{"compound": "4H-SiC", "system": "defect pair of Mg replacing Si and a C-on-Si antisite defect (Mg_Si–C_Si), 4H polytype, charge +1, spin 3/2, on the hexagonal site of Si and the quasi-cubic site of Si, about Cs symmetry, nucleus: C with 3 C at 1.42 to 1.55 Å, part of the defect, 2.71 Å from the atom with the most spin", "method": "hybrid DFT (HSE06)", "A_iso(¹³C) [MHz]": 1.97, "axial component b of the carbon-13 hyperfine tensor (A∥ = a + 2b) [MHz]": -0.99, "Voronoi spin population of the atom [electrons]": -0.021, "Np↑ − Np↓ in the atom's PAW sphere [electrons]": -0.021}